Computed values

formula  space group  method  result
ZrNb3CN3  P3m1, #156  PET-OMat-S (machine-learned potential)  Voigt–Reuss–Hill shear modulus 145.0 GPa; VRH-averaged elastic modulus E 371.6 GPa; second-order elastic constant C11 499.2 GPa; second-order elastic constant C12 179.4 GPa; second-order elastic constant C13 165.6 GPa; second-order elastic constant C33 533.3 GPa
In5ScN6  Pmm2, #25  MACE-MPA-0 (machine-learned potential)  Voigt–Reuss–Hill shear modulus 44.60 GPa; VRH-averaged elastic modulus E 118.0 GPa; highest Γ-point phonon frequency of the simulation cell 581.1 cm-1; Poisson's ratio (Voigt–Reuss–Hill average) 0.323; longitudinal sound velocity v_l (polycrystalline) 5.292 km s⁻¹; transverse elastic wave velocity in the polycrystal 2.704 km s⁻¹
Li4Hf3TiRh4Pb4  P-43m  GGA-PBEsol  Voigt–Reuss–Hill shear modulus 56.84 GPa; VRH-averaged elastic modulus E 148.9 GPa; highest Γ-point phonon frequency of the simulation cell 390.9 cm-1; median optical excitation energy 2.821 eV; LiHfRhPb–LiTiRhPb mixing energy (F-43m endmembers as reference) 1.608 meV atom⁻¹; Poisson's ratio (Voigt–Reuss–Hill average) 0.310
InAl2B2As5  Cm, #8  GGA-PBEsol  Voigt–Reuss–Hill shear modulus 49.74 GPa; VRH-averaged elastic modulus E 124.1 GPa; Poisson's ratio (Voigt–Reuss–Hill average) 0.247; Vickers hardness H_V from an empirical formula 7.511 GPa; longitudinal sound velocity v_l (polycrystalline) 5.558 km s⁻¹; transverse elastic wave velocity in the polycrystal 3.221 km s⁻¹